Computed values

crystal	space group	system	theory	remark	result	observed
w-BN	-	P_N defect, 1-in-18 replacement	DFT (LDA)	-	a-axis lattice constant 2.568 Å; c-axis length 4.251 Å; mean distance between the dopant and its 4 nearest neighbours 1.781 Å; volume change per atom 5.028 %	-
Si₆Sn₃GeC₂	P3, no. 143	-	HSE06@PBE	-	theoretical largest gap near E_F 0.975 eV; theoretical HOMO-LUMO gap 0.975 eV	-
MgZn₂Se₃	Imm2, no. 44	-	DFT-r2SCAN	-	volume 23.9 Å³/atom	-
SnGeSi₂O₈	P1, no. 1	-	DFT-PBEsol	-	volume 17.8 Å³/atom	-
TiSn₂S₃Se₃	R3, no. 146	isolated sheet, 1-layer	r2SCAN+D3(BJ)	-	average nearest-neighbor distance 2.528 Å; distance between the outermost atomic planes 2.953 Å; a-axis lattice constant 6.395 Å	-
WC-type NbN (11-20)	-	slab thickness = 4.4 Å	DFT-PBEsol	-	work function φ 3.89 eV	NbN (phase not stated): work function 3.92 eV
PdAu	R-3m	(11-20) surface, 8.4 Å film	DFT (LDA)	-	specific surface energy 1.86 J m-2	-
griceite (LiF)	-	Vac_F⁰ defect, Li-rich limit, 54-atom supercell	PET-OMat-S (machine-learned potential)	-	formation energy -0.40 eV	-
MoPt	Pmma	(001) surface, 9.8 Å film	r2SCAN+rVV10	-	density of electronic states g(E) within roughly 0.2 eV on either side of the Fermi level 0.871 states/eV per atom	-
FeCoSi4	R-3m	(11-20) surface, 5.7 Å film	DFT-PBEsol	doubtful	density of electronic states g(E) within roughly 0.2 eV on either side of the Fermi level 0.544 states/eV per atom	-
B1 CaSe	-	-	PBE+D3	-	volume 26.1 Å³/atom	-
Hf2TiNb3N6	P3m1	neutral N vacancy (site 5 of 6), 48-atom cell, from the pure elements	DFT-PBE	-	formation energy 2.92 eV	-